First-principles data

| Formula | Symmetry | Case | Theory | Remark | Result |
|---|---|---|---|---|---|
| Pt<sub>2</sub>PdFe | P4/mmm | under uniaxial strain of +0.75% in the [110] direction | LAK | - | average DOS within approximately ±0.2 eV of the Fermi level 0.552 states/eV per atom; max. atomic spin moment m<sub>s</sub> 3.571 Bohr magnetons |
| SrScGa | P4/nmm | - | r²SCAN | - | atomic volume 28.7 Å^3/atom |
| V2H | C2/m | - | PET-OMAD-S (machine-learned potential) | - | E<sub>form</sub> -0.20 eV per atom |
| Ba3Bi4O9 | R32 | - | AM05 | - | computed VBM–CBM gap 1.62 eV |
| AgSr<sub>2</sub>Sb | R-3m | - | GGA-PBEsol | - | E<sub>form</sub> -0.70 eV per atom |
| In<sub>2</sub>SbAlAs<sub>4</sub> | R3m | - | PET-OMAD-S (machine-learned potential) | - | E<sub>form</sub> -0.04 eV per atom |
| BiSc<sub>2</sub>Se | R-3m | fixed In<sub>2</sub>BiSe cell | HSE | - | average DOS within approximately ±0.2 eV of the Fermi level 0.520 states/eV per atom; avg. Fermi velocity v<sub>F</sub> 4.439 10⁵ m/s |
| Li2MgGeSeS3 | P1 | - | r²SCAN | - | E<sub>form</sub> -1.18 eV per atom |
| Bi<sub>3</sub>Y<sub>3</sub>La<sub>3</sub>Te<sub>2</sub>Se | Cm | under 2 GPa pressure | r²SCAN | - | lattice parameter along the a axis 7.724 Å; cell length b 13.33 Å; length of lattice vector c 7.670 Å; ρ<sub>calc</sub> 7.341 g/cm3; mean NN distance 3.055 Å; distance from tellurium to the closest atom in its first coordination shell 3.099 Å |
| GaIrTiMg | F-43m | - | r²SCAN | - | incompressibility 163 GPa |
| CdCu<sub>2</sub>GeS<sub>2</sub>Se<sub>2</sub> | Fmm2 | -3.6% biaxial strain parallel to (001), zero out-of-plane strain | GGA-PBEsol | without LO-TO splitting | highest-frequency Γ mode without LO–TO splitting 376 1/cm |
| Al<sub>3</sub>PSb<sub>2</sub> | P3m1 | - | B1WC | - | computed minimum vertical band gap 0.867 eV |